Computed values

crystal, case, theory, remark, ⁷¹Ga quadrupole coupling C_Q (eQV_zz/h) [MHz], asymmetry parameter of the nuclear quadrupole interaction
amorphous-phase Ga₂O₃, "Ga atom (bonded to 6 O at 1.95 to 2.13 Å), non-defective cell, melt-quench realization 8", r2SCAN meta-GGA, such values missed their lab check; a learned potential made the glass, 15.4, 0.86